Computed values

crystal & symmetry & case & theory & remark & result \\
\hline
CH$_3$CH(CH$_3$)OH(a) → CH$_3$CH(CH$_3$)O(a) + H(a) on the Ir(111) surface with a preadsorbed chlorine density of 7.8 atoms/nm² & - & in-plane cell area 1.03 nm² & optB88-vdW//rev-vdW-DF2 & the same calculation in rev-vdW-DF2 missed its lab check on clean surfaces' barriers; the barrier may be too high, as the path starts above the reactants' lowest state; the search may have missed a lower arrangement of the layer & transition-state level on the energy profile, with the gas-phase reactant as zero 0.70 eV; transition-state energy relative to that on the clean surface, both referenced to the gas phase 0.86 eV \\
amorphous form of In$_2$O$_3$ & - & In atom (bonded to 6 O; 3.81 Å from the defect) at interstitial H (charge +1; as a hydroxyl; nearest metals In at 2.4 Å, In at 2.7 Å, In at 2.8 Å, In at 2.9 Å and In at 3.7 Å) & r2SCAN meta-GGA & not checked against measurements; a learned potential made the glass; without the cell's charged background, about 0.2 eV higher per unit of positive charge; with the core hole its sign may differ & In 1s XPS binding energy shift (initial-state approximation) referenced to the mean of all In sites in the defect-free film -0.18 eV; initial-state In 1s core-level binding energy shift relative to the same atom in the defect-free structure 0.01 eV \\
the transition state of the gas-phase ligand exchange Nb(CH3)3Cl2 + Zn(C2H5)2 → Nb(C2H5)(CH3)2Cl2 + Zn(C2H5)(CH3) & - & singlet path & ωB97X-D3(BJ) & - & d(Nb–C) of the breaking bond 2.27 Å; Mayer bond index of the breaking Nb···C bond 0.87; d(Zn–C) of the breaking bond 2.26 Å; Mayer bond index of the breaking Zn···C bond 0.28; Nb···C separation in the nascent bond 2.33 Å; MBO(Nb···C) for the bond being formed 0.79 \\
zinc-blende GaAs & F-43m & Mg on Ga's site next to a vacancy of As, charge +1, spin 1/2, about C3v symmetry, nucleus: Mg with 3 As at 2.55 to 2.56 Å, part of the defect, 4.09 Å from the atom with the most spin & DD-PBE0 on HSE06 geometries & this charge is never the stable one; not fully relaxed; the isotropic part lacks core polarization & isotropic hyperfine constant a(²⁵Mg) -4.66 MHz; axial component b of the ²⁵Mg hyperfine tensor (A$_∥$ = A$_{iso}$ + 2b) -1.22 MHz \\
dissociation of adsorbed SiH$_2$I$_2$ into adsorbed SiH$_2$I and adsorbed I on the Si-terminated (011) surface of PtSi (b < a < c setting) precovered with 15.8 Si per nm² & - & in-plane cell area 1.58 nm² & harmonic transition-state theory on RPBE//rev-vdW-DF2 & the surface itself rearranges; the layer rearranges into a lower form than its reference; the search may have missed a lower arrangement of the layer & log₁₀(k_−1/s⁻¹), reverse step, per site with θ = 1 for each reacting adsorbate, T = 300 °C -2.7 \\
zinc-blende InP & F-43m & C on P's site next to P on In's site, charge -1, C3v symmetry, local vibrational mode: the 3rd highest of 6, 2-fold degenerate, in a phonon gap & RPBE at r²SCAN's lattice & its lab check passed, but had no case like this & harmonic wavenumber for a supercell of 64 lattice sites with single-k-point sampling 251 1/cm \\
amorphous In-Zn oxide (In:Zn = 1:1) & - & O atom (bonded to 3 In and 1 Zn; 2.71 Å from the defect) at an O vacancy with one H 4.2 Å away (charge +1; as H on metal; the missing O was bonded to 3 In and 1 Zn; the metals nearest to the vacant site are In at 2.0 Å, In at 2.3 Å, In at 2.5 Å, Zn at 2.6 Å and Zn at 2.6 Å) & r2SCAN meta-GGA & not checked against measurements; a learned potential made the glass; without the cell's charged background, about 0.2 eV higher per unit of positive charge; with the core hole its sign may differ & O 1s XPS binding energy shift (initial-state approximation) referenced to the mean of all O sites in the defect-free film 0.35 eV; initial-state O 1s core-level binding energy shift relative to the same atom in the defect-free structure -0.24 eV \\
freestanding graphene & - & one impact of a neutral 50 eV Ar atom, θ$_i$ = 55° from the normal, impact parameters b$_1$ = 1.92 Å and b$_2$ = 1.27 Å (both top-layer C), T$_s$ = 0 K, depth = 0 at the topmost host atom, negative above & r²SCAN molecular dynamics & one trajectory, not a mean & slab KE at t = 26.5 fs 3.39 eV; slab KE at t = 27.4 fs 4.04 eV; slab KE at t = 36.5 fs 9.89 eV; slab KE at t = 54.1 fs 13.99 eV; slab KE at t = 72.1 fs 13.33 eV; slab KE at t = 84.1 fs 12.65 eV \\
Co1 Si1 & No. 198 & B at an interstitial site (B$_{\mathrm{i}}$), B in its ground-state site, adjacent to 3 Si and 4 Co, alpha-rhombohedral boron as the reference state & r²SCAN+rVV10 on rescaled r²SCAN geometries & not checked against measurements & dissolution energy neglecting zero-point vibrations 2.97 eV \\
monoclinic HfO$_2$ & - & C–Sc complex (C$_{\mathrm{O}}$–Sc$_{\mathrm{Hf}}$), charge +1, spin 1, on the O site with 3 Hf at a mean 2.08 Å, about C1 symmetry, nucleus: O with 1 C at 1.32 Å, 1 Sc at 2.19 Å and 2 Hf at 2.32 to 2.76 Å, 1.32 Å from the atom with the most spin & r²SCAN on HSE06 geometries & the ground state is unsure & eQV_zz/h at the ¹⁷O nucleus -6.22 MHz; ∫(ρ↑ − ρ↓) dV over the atom's Voronoi cell 0.261 electrons \\
BN & F-43m & C on B's site, charge -1, C relaxed off the site & PBEsol (partly with r²SCAN force constants) + T-matrix & not checked against measurements; the defect's scattering is probably a little low; a charged defect's resonance can depend on the cell's size & lowest frequency of resonant phonon scattering, identified from phase shifts, sharp or broad 9.9 THz \\
surface reaction Al(CH$_3$CH(CH$_2$)CH$_3$)3Br(ads) + TaBr$_4$(ads) → Al(CH$_3$CH(CH$_2$)CH$_3$)2Br(ads) + Ta(CH$_3$CH(CH$_2$)CH$_3$)Br$_4$(ads) on Al$_3$Ta(110) with Al termination & - & - & RPBE//rev-vdW-DF2 & this method puts whole depositions too far uphill & reaction energy at infinite separation of the adsorbed species 0.90 eV \\
gaseous AlMe2(NH3) & - & name: amminedimethylaluminium & G0W0@ωB97X-D3(BJ)//ωB97X-D3(BJ) & not checked against measurements & electron binding energy of occupied level 1, numbered downward from the highest with degenerate levels taken together 6.1 eV; electron binding energy of occupied level 2, numbered downward from the highest with degenerate levels taken together 9.2 eV; electron binding energy of occupied level 3, numbered downward from the highest with degenerate levels taken together 9.5 eV; electron binding energy of occupied level 4, numbered downward from the highest with degenerate levels taken together 10.8 eV; electron binding energy of occupied level 5, numbered downward from the highest with degenerate levels taken together 11.2 eV; electron binding energy of occupied level 6, numbered downward from the highest with degenerate levels taken together 13.0 eV \\
interstitial hydrogen in amorphous indium tantalum oxide (In:Ta = 5:1) & - & mean over 3 sites with 1 In + 1 Ta around the site, Fermi level at the conduction band minimum, against ½H2 & HSE06 hybrid DFT & a learned potential made the glass; not checked against measurements; single trapped electrons weren't searched, and may be lower in hybrids & E$_f$ (q = -1, hydride only at q = -1) 1.12 eV \\
the aqueous oxidation of the Si-H bond of Si(SiH3)2F-H (a cluster model of silicon) by H2O2 with HCl & - & 3 further explicit waters, etchant at 1 mol/L, its parts already together, multistep oxidation & r²SCAN-D4/SMD//B3LYP-D4 & this method missed its lab check & effective activation Gibbs energy at 25 °C (maximum rise above the lowest preceding minimum, reactants included) 75.6 kJ mol⁻¹; log10 k (Eyring, per bond, k in s⁻¹, 25 °C, 1 M preassociated etchant) -0.5 \\
a shorted capacitor of polar (Pca21) ZrO2 (001) between Mo(110) electrodes & - & 8 cation planes thick, bcc Mo strained to fit the film, abrupt single-domain model, polarization counted from cubic fluorite, with 1 O removed for each outermost cation at its top interface, polarized away from the top interface & PBEsol on r²SCAN+rVV10 geometries & the same calculation in HSE06 missed its lab check & n-type Schottky barrier with polarisation pointing away from the interface 1.00 eV; electron barrier height for polarization directed toward the interface 1.18 eV; φ$_{Bp}$ at the interface where P points from the electrode into the film 2.85 eV; p-type Schottky barrier with polarisation pointing towards the interface 2.67 eV \\
Bi-doped Si$_3$Ge (P-4m2, 3.12% of Ge sites substituted, 3.8×10²⁰ cm⁻³) & - & neutral dopants arranged periodically in an ordered alloy, fixed undoped r2SCAN cell, without spin-orbit interaction & r2SCAN meta-GGA & not checked against measurements & carrier group velocity at the Fermi surface divided by that of the pristine host band, corrected for the array's zone folding 1.04; fraction of spectral weight remaining in the unfolded band at the Fermi surface (FS) 89 %; relative Bi weight in the band's Fermi-surface states 6.2 %; projection of the pristine host band onto the atom the dopant replaces, at the Fermi surface 1.3 % \\
H_i near the Al$_2$O$_3$/In$_{0.5}$Ga$_{0.5}$As(110) interface & - & 8.0 Å into the In0.5Ga0.5As from interface 2, the lower (110) face of In0.5Ga0.5As against Al2O3, bonded to 1 As at charge +1, bonded to 1 Ga at charge -1 & HSE06 hybrid DFT & one site in one model; its depth differs with its charge & net spin moment of the cell at charge -1 0.00 Bohr magnetons; H–Ga bond length, the shortest bond of the H atom, in charge state -1 1.646 Å; IAO charge on the hydrogen atom (q = -1) -0.18 e \\
bare monoclinic ZrO2(-111) & - & ordered monolayer of the thiol C6HF5S (R-SH → RS* + H*, R = pentafluorophenyl, H* on a surface anion) & BEEF-vdW on rev-vdW-DF2 geometries & this kind of calculation missed its lab check & most favorable packing density by energy per molecule (2.25 or 3.38) 2.25 molecules/nm² \\
substitutional B on the Si site at the Si-terminated CoSi$_2$(111)/Ti(0001) coincidence interface & - & one solute per 0.86 nm² of interface, lattice-matched at 7:12 surface cells with a 10.9° twist, mismatch strain of -2.2% and -2.2% taken up by Ti & r2SCAN meta-GGA & this method missed its lab check; an idealized interface, with no sites tried inside the Ti; the partner has distorted; the fracture surfaces are metastable; may depend strongly on the coverage; the host has moments that may be an artifact; the interface was relaxed in a higher electronic state; the conductor would break within itself first & change in ideal work of separation per segregant atom, Rice-Wang thermodynamic model, segregant on the CoSi$_2$ fracture surface (negative if embrittling) 0.74 eV; shift in the work of separation per unit interface area due to segregation, for cleavage leaving the solute on CoSi$_2$ 0.14 J m-2 \\
an N vacancy near the interface of SiO2 on GaN(1-100) & - & 1.7 Å into the GaN from interface 1, at a site bonded to 4 Ga & r2SCAN meta-GGA & one site in one model; one charge is only metastable; includes a wider rearrangement of the stack; the same calculation in HSE06 missed its lab check & (0/-1) charge transition level above the VBM of GaN 2.39 eV; (-1/-2) charge transition level above the VBM of GaN 3.60 eV \\
the 180° domain wall on (11-20) in wurtzite Al0.750Lu0.250N & - & the armchair inversion boundary, one random arrangement of 240 sites & LDA on r²SCAN+rVV10 geometries & not checked against measurements & E$_{DW}$ 263 mJ/m²; average domain wall migration barrier per unit area for a one-step advance of a flat wall 189 mJ/m² \\
AlHF$_2$ adspecies on the Al termination of NiAl(100) & - & - & r²SCAN+rVV10//rev-vdW-DF2 & the same calculation in rev-vdW-DF2 missed its lab check on binding energies & Gibbs adsorption energy within the harmonic approximation at 200 °C and 10 Pa -1.58 eV; Gibbs adsorption energy within the harmonic approximation at 300 °C and 10 Pa -1.32 eV; Gibbs adsorption energy within the harmonic approximation at 400 °C and 10 Pa -1.06 eV \\
α-Al$_2$O$_3$ & No. 167 & F–Ge complex (F$_{\mathrm{O}}$–Ge$_{\mathrm{Al}}$), charge +1, spin 1/2, about C1 symmetry, nucleus: O with 1 Ge at 1.88 Å and 3 Al at 1.89 to 2.05 Å, 1.88 Å from the atom with the most spin & r²SCAN on HSE06 geometries & this charge is never the stable one & ∫(ρ↑ − ρ↓) dV over the atom's Voronoi cell 0.014 electrons \\
CoCp(CO)2 → HCOOH thermal ALD of Co on Co(0001) & - & doses: 10 Pa for 2 s then 100 Pa for 10 s, with 5 s purges & a mean-field microkinetic model on r²SCAN+rVV10//rev-vdW-DF2 (worse than guessing on published processes) & this model missed its lab check; the model has no sink for the precursor's carbon, so any that stays limits growth; self-limited growth, with solid C favoured & net GPC (Co, 100 °C) 4.9 atoms/nm²; net GPC (Co, 200 °C) 9.2 atoms/nm²; net GPC (Co, 300 °C) 5.1 atoms/nm²; net GPC (Co, 400 °C) 3.6 atoms/nm² \\
bare AlN(10-10) & - & Al atom (bonded to 2 C, and to N of the surface) of intact adsorbed AlEt3, coverage 1.08 per nm² & r²SCAN ΔSCF on r²SCAN+rVV10 geometries & its lab check passed, but had no case like this; partly dissociated, with a bond stretched by over 18%; its calibration, in a metal, may not carry over; at best metastable, as a reacted form is lower & Al 2p3/2 BE (vs. E$_{vac}$ of the adsorbate-free surface, one-point calibration to experiment) 78.17 eV \\
SiF$_3$-Si(SiH$_3$)(GeH$_3$)$_2$ + HF reaction in water (Si-Si cleavage, SiGe cluster model) & - & 3 additional explicit water molecules, 1 M etchant, associative mechanism & ωB97M-V/SMD//B3LYP-D4 & this method missed its lab check & complexation free energy at 25 °C (reactant complex minus separated reactants) 27.4 kJ mol⁻¹; ΔG(INT1, adduct) at 25 °C relative to separated reactants 6.8 kJ mol⁻¹; ΔG(TS2, Si–Si cleavage) vs. separated reactants at 25 °C 83.3 kJ mol⁻¹; ΔG(IM2) relative to isolated reactants (bond cleaved, new group on central atom, T = 25 °C) 71.2 kJ mol⁻¹; Gibbs free energy of TS3 (Si–O bond formation with H transfer) relative to the separated reactants at 25 °C 71.7 kJ mol⁻¹; Gibbs free energy of the product complex relative to the separated reactants at 25 °C -83.6 kJ mol⁻¹ \\
rutile SnO$_2$ & - & substitutional N on the O site (N$_{\mathrm{O}}$), total magnetization (μB): 1 for q = +4, 2 for q = +3, metastable minimum for q = +4 & DD-r²SCAN & it has rearranged away from the named sites; the same atoms are lower as another defect; one charge is never the lowest (negative U); an unsure charge correction; one vibration describes it poorly; from an extrapolated curve; such values missed their lab check & Huang–Rhys factor in charge state +4, starting from the geometry of charge state +3 35; Huang–Rhys factor in charge state +3, starting from the geometry of charge state +4 140 \\
Ga1 In1 O4 Zn1 & No. 160 & substitutional Sr on the Ga site (Sr$_{\mathrm{Ga}}$), ordered structure, -1 charge state & r2SCAN meta-GGA & - & Sr off-site displacement Δr 0.07 Å \\
a shorted capacitor of tetragonal (P4mm) PbZr0.5Ti0.5O3 (001) between Rh(001) electrodes & - & 16 cation planes thick, ending in (Zr,Ti)O2 below and PbO above, ordered alloy, fcc Rh strained to fit the film, single domain, at the top electrode & LDA on r²SCAN+rVV10 geometries & the same calculation in r2SCAN+rVV10 missed its lab check; the electrode is strained by up to 6.0%; an interface reacted; includes any change in the interface's bonding & change in electron barrier height on polarisation reversal (pointing away from the electrode minus towards it) -0.01 eV \\
ethanethiol/Ag(111) adsorption system with a bare substrate surface & - & molecular adsorption, coverage 0.87 nm⁻² & rev-vdW-DF2 & - & minimum S-Ag distance between adsorbate S and surface Ag 2.68 Å \\
the product complex of the gas-phase reaction Hf(N(CH3)2)3Cp + HOSiH2OSiH2OH → Hf(OSiH2OSiH2OH)(N(CH3)2)2Cp + HN(CH3)2 & - & singlet; path: direct proton transfer from the second OH; second reactant: a molecular model of a pair of neighbouring silanols; surface modeled: silica & ωB97X-D3(BJ) & - & entropy minus the summed entropies of the isolated reactants, all at 1 bar and 298 K -244.9 J/(mol K); total Hirshfeld charge of the reactant 1 fragment 0.36 e \\